Simulation summary

compound & symmetry & theory & result \\
\hline
Ag$_3$In$_3$Te$_5$Se & Cm & HSE06 & calculated VBM–CBM gap 0.00 eV \\
NbCd$_2$Ag & P4/mmm & PBEsol & E$_f$ 0.04 eV/atom \\